Computed values

Crystal & Symmetry & System & Functional & Remark & Result \\
\hline
amorphous In-Zn oxide (In:Zn = 5:1) & - & Zn atom (bonded to 5 O; to 4 O without the defect; 3.32 Å from the defect) at interstitial H (charge -1; as a hydroxyl; nearest metals In at 2.7 Å, In at 2.7 Å, In at 2.9 Å, In at 3.3 Å and In at 3.3 Å) & HSE06 on r²SCAN geometries & such values missed their lab check; a learned potential made the glass; metals trap two of the electrons, and in HSE06 such forms are almost never as stable as charge +1; includes a lasting rearrangement of the glass & ⁶⁷Zn quadrupolar coupling constant C_Q 13.8 MHz \\
In2O3 with an amorphous structure & - & O atom (bonded to 4 In; 3.65 Å from the defect) (the lower in coupling of 2 such) at interstitial H (charge -1; as a hydroxyl; nearest metals In at 2.5 Å, In at 2.6 Å, In at 2.6 Å, In at 2.7 Å and In at 3.0 Å) & LAK on r²SCAN geometries & such values missed their lab check; a learned potential made the glass; it may ionize in a larger cell; metals trap two of the electrons, and in HSE06 such forms are almost never as stable as charge +1; includes a lasting rearrangement of the glass & ¹⁷O C_Q -3.26 MHz \\
single Na adatom on the Rh(100) surface & - & - & r²SCAN+rVV10 & the program warned about an electronic state & minimum adatom–Rh distance in the ground-state adsorption geometry 3.04 Å; perpendicular height over the clean surface's highest atom, in the most favorable site 2.37 Å; Bader charge at the most stable site 0.84 e; absolute Hirshfeld spin moment of the adatom at its most stable site 0.00 μ_B \\
AlAs:Sn (F-43m, [Sn] = 1.4×10²¹ cm⁻³, 6.25% of the Al sublattice) & - & neutral dopants in a periodic supercell, undoped r2SCAN lattice parameters, without SOC & HSE06 on r²SCAN geometries & not checked against measurements; one dopant per cell can't show mixed charge states & free-electron count per dopant 1 \\
2×1-reconstructed Si(001) with all other surface sites terminated by H & - & reaction Si(SiH3)4(g) → Si(SiH3)3* + SiH3* (dissociative adsorption) at the two atoms of one dimer (bare Si and bare Si), computational cell spanning 2.36 nm^2 & transition-state theory on HSE06-D3(BJ)//r²SCAN+rVV10 with a ωB97M-V cluster correction & r2SCAN+rVV10 missed its lab check on barriers & base-10 logarithm of the forward reaction rate constant (s⁻¹) from the adsorbed complex at 400 °C 6.1; base-10 logarithm of the forward reaction rate constant (s⁻¹) from the adsorbed complex at 600 °C 7.5; base-10 logarithm of the forward reaction rate constant (s⁻¹) from the adsorbed complex at 800 °C 8.4; base-10 logarithm of the forward reaction rate constant (s⁻¹) from the adsorbed complex at 1000 °C 9.0 \\
hydroxylated hexagonal La2O3(0001), with 10.0 OH per nm² & - & O atom (in CH4AlO; bonded to H and Al, and to La of the surface; accepting 2 H bonds from O) of the adsorbed product of the step O-AlMe2* + H2O → O-AlMe(OH)* + CH4 (earlier: AlMe3 monomer binds at O-H and loses Me as CH4), coverage 0.83 per nm² & PBEsol ΔSCF on r²SCAN+rVV10 geometries & not checked against measurements; one of several forms of this termination; the surface is metastable, as it has a lower form; the product may have lower forms; a little less sure, as it converged slowly & shift in O 1s core ionisation energy relative to oxygen attached to 2 H in H2O gas -3.99 eV \\
clean (001) surface of tetragonal, β-Mo2N-structured W2N & - & ordered monolayer of the amine C8H19N (R-NH2 → RNH2*, R = octyl) & optB88-vdW on rev-vdW-DF2 geometries & not checked against measurements; the uncoated surface has a lower, rebuilt form; a small difference, which magnifies errors & incremental reaction energy per added molecule (3.64 → 5.46 nm⁻², negative if exothermic) -2.0 eV \\
the gas-phase ligand exchange NbI5 + TiCl4 → NbClI4 + TiCl3I & - & - & transition-state theory with Eckart tunneling on PBE0-D3(BJ)//ωB97X-D3(BJ) & not checked against measurements; overstated, as the saddle lies below the reactants & common logarithm of the high-pressure limiting rate coefficient in cm³ molecule⁻¹ s⁻¹ at 100 °C -14.6; common logarithm of the high-pressure limiting rate coefficient in cm³ molecule⁻¹ s⁻¹ at 200 °C -14.9; common logarithm of the high-pressure limiting rate coefficient in cm³ molecule⁻¹ s⁻¹ at 300 °C -15.0; common logarithm of the high-pressure limiting rate coefficient in cm³ molecule⁻¹ s⁻¹ at 400 °C -15.1 \\
reaction Hf(cyclo[CCHCHCHCH])(N(CH3)2)3* → Hf(N(CH3)2)3* + cyclo[CCHCHCHCH]* on Si-terminated HfSi(210) (axes b < c < a) & - & - & harmonic transition-state theory on rev-vdW-DF2 & this method missed its lab check on barriers; an adsorbate's ring lies on the surface, and has nearly left its metal & log10 of the forward rate coefficient in s⁻¹ at 200 °C 2.2; log10 of the forward rate coefficient in s⁻¹ at 300 °C 3.8; log10 of the forward rate coefficient in s⁻¹ at 400 °C 5.0 \\
α-cristobalite SiO2(101) with 4.9 Q3 silanols (single Si-OH) per nm² & - & reaction O-SiH2(NEt2)* + O3 → O-SiH2(NEtCHMe-OOOH)* (oxidant's insertion; following O-H* + SiH2(NEt2)2 → O-SiH2(NEt2)* + HNEt2; the grafted Si is bonded to one O of the surface), 1.63 nm² simulation cell & RPBE//r²SCAN+rVV10 & not checked against measurements; other bonds change too & reaction energy relative to the separated reactants -1.52 eV \\
t-HfO2 (001) slab in vacuum (P42/nmc, 6 cation layers) & - & indexed with a = 3.6 Å, b = 3.6 Å, c = 5.2 Å, 1 × (O → 2 F) per 25 Å² surface cell on each side & r²SCAN+rVV10 & not checked against measurements; the film left that phase as it relaxed, and what it became depends on the search; the bare film is only metastable & ΔE_rxn per O exchanged for 2 F (clean-slab reference, HF consumed, H2O formed, negative if favored) -3.102 eV \\
dimerized Ge(100) slab (2×1 reconstruction, one terminal H per dimer atom) & - & band of the C-C stretch of CH3 bonded to C (mixed with the rock of CH3 bonded to C; the higher in wavenumber of 2 such; one mode per cell) at the reacting site after the step Ge-H* + Hf(NEtMe)4 → Ge-Hf(NEtMe)3* + HNEtMe, slab model with a cell area of 1.3 nm² & r²SCAN+rVV10 & the product may have lower forms & mean bond distance of the stretching bonds 1.526 Å; bond-projected interatomic force constant in Cartesian coordinates 17.5 eV/Å²; portion of the band attributable to the stated motion 29 % \\
O vacancy filled by one H in amorphous In-Al-Zn oxide, In:Al:Zn atomic ratio 3:1:2 & - & averaged across sites & r²SCAN + transition-state theory & a learned potential made the glass; not checked against measurements; in r2SCAN it would probably ionise first at some sites & common logarithm of the jump frequency in s⁻¹, lowest-barrier step from H on a metal to a hydroxyl group, charge +1, 100 °C 1.2; common logarithm of the jump frequency in s⁻¹, lowest-barrier step from H on a metal to a hydroxyl group, charge +1, 250 °C 4.5; common logarithm of the jump frequency in s⁻¹, lowest-barrier step from H on a metal to a hydroxyl group, charge +1, 400 °C 6.5 \\
monoclinic ZrO2 & P2_1/c & point defect Ru_Zr, charge -1, spin 1/2, about C1 symmetry, nucleus: Zr with 7 O at 2.05 to 2.29 Å, 3.33 Å from the atom with the most spin & PBEsol on HSE06 geometries & - & Voronoi spin population of the atom 0.001 electrons \\
SiH2OH* → SiH2* + OH* on Si-terminated Mo5Si3(110) & - & - & rev-vdW-DF2 & not checked against measurements & reaction energy with each species adsorbed separately 0.36 eV \\
amorphous ternary oxide containing indium and gallium in a mole ratio of 1 to 5 & - & O atom (bonded to 1 In and 2 Ga; 2.97 Å from the defect) at an O vacancy holding one H (charge -1; as H on metal; the missing O was bonded to 3 Ga; nearest metals Ga at 1.4 Å, Ga at 1.9 Å, Ga at 2.0 Å, Ga at 3.2 Å and Ga at 3.5 Å) & HSE06 on r²SCAN geometries & such values missed their lab check; a learned potential made the glass; metals trap two of the electrons, and in HSE06 such forms are almost never as stable as charge +1 & ¹⁷O C_Q 5.37 MHz \\
dangling bond on an As atom back-bonded to two Ga atoms close to the As-terminated GaAs(001)/Al2O3 interface & - & 0.7 Å into the GaAs from interface 1, the upper As-terminated (001) face of GaAs against Al2O3, total charge +1, reaction: As-H → bare As + H in a nearby bond & r²SCAN + harmonic transition-state theory & one path at one site in one model; a route with other bond changes is lower; the bonds that change differ from those named; only H's modes are counted; no tunnelling; not checked against measurements & forward H/D kinetic isotope effect at 125 °C 2.7; forward H/D kinetic isotope effect at 400 °C 1.9; kinetic isotope effect on the reverse rate constant, kH/kD, at 125 °C 2.5; kinetic isotope effect on the reverse rate constant, kH/kD, at 400 °C 1.8 \\
In-Ga-Zn oxide (amorphous, 3:2:1 metal atomic ratio) & - & In atom (bonded to 6 O; to 7 O without the defect; 3.73 Å from the defect) at an O vacancy holding one H (charge -1; as H on metal; the missing O was bonded to 1 In, 2 Ga and 1 Zn; nearest metals Ga at 1.8 Å, Ga at 2.2 Å, In at 2.5 Å, Ga at 3.0 Å and Zn at 3.2 Å) & HSE06 on r²SCAN geometries & such values missed their lab check, which had only other elements; a learned potential made the glass; it may ionize in a larger cell; metals trap two of the electrons, and in HSE06 such forms are almost never as stable as charge +1; includes a lasting rearrangement of the glass & indium-115 quadrupolar coupling C_Q 174 MHz \\
Pd2Si & P-62m & point defect Ni_Pd, most stable of the symmetry-inequivalent sites & optB86b-vdW on r²SCAN geometries & not checked against measurements & heat of solution of nickel (references: bulk Ni and bulk Pd) 0.28 eV \\
ordered Hf0.5Zr0.5O2 & Pc & point defect Y_Zr, total magnetic moment 2 μB for q = +1 and 1 μB for q = 0 & HISS & the same atoms are lower as another defect; the host also self-traps holes; such barriers missed their lab check, and real ones can be far lower & classical h⁺ capture barrier (CCD curve crossing, q_initial = 0) 0.03 eV; Marcus activation energy for hole capture by the defect in charge state 0 0.03 eV \\
freestanding (111)-oriented cubic fluorite CeO2 (Fm-3m) film 5 cation layers thick & - & 1 × (2 N replacing 3 O) per surface in a 51 Å² cell & r²SCAN+rVV10 & not checked against measurements & effective co-ordination number of cation layer 1, counting inwards from each face and averaging the two 5.9; effective co-ordination number of cation layer 2, counting inwards from each face and averaging the two 7.9; effective co-ordination number of cation layer 3, counting inwards from each face and averaging the two 8.0 \\
hydroxylated α-Al2O3(0001) surface bearing 15.3 bridging OH per nm² & - & reaction O-Ta(NtBu)(NEt2)2* + H2O → O-Ta(NtBu)(NEt2)(OH)* + HNEt2 (co-reactant's ligand exchange; following O-H* + Ta(NtBu)(NEt2)3 → O-Ta(NtBu)(NEt2)2* + HNEt2; the grafted Ta is bonded to one O and two OH of the surface), computational cell spanning 1.37 nm^2 & rev-vdW-DF2//r²SCAN+rVV10 & not checked against measurements; includes a rearrangement after desorption & ΔE_des (gaseous product) -0.30 eV \\
beta-Si3N4 & - & P_Si-Ge_Si pair, charge 0, spin 1/2, about C1 symmetry, nucleus: Si with 4 N at 1.66 to 1.74 Å, 2.99 Å from the atom with the most spin & DD-PBE0 on HSE06 geometries & this charge is never the stable one; the isotropic part lacks core polarization & isotropic ²⁹Si hyperfine parameter A_iso -42.0 MHz; axial spin-dipolar term b of the ²⁹Si A-tensor (A∥ = a_iso + 2b) -3.99 MHz \\
As dangling bond with one As, one Ga and one In back-bond near the Al2O3/As-terminated In0.5Ga0.5As(001) interface & - & 1.3 Å into the In0.5Ga0.5As from interface 1, the upper As-terminated (001) face of In0.5Ga0.5As against Al2O3, total charge -1, reaction: As-H → bare As + H in a nearby bond & HSE06 & one path at one site in one model; the bonds that change differ from those named; an end point may not be fully relaxed; may include a change elsewhere in the stack; more than one step, with one saddle converged; the path dips below its end; not checked against measurements & reverse barrier 0.57 eV \\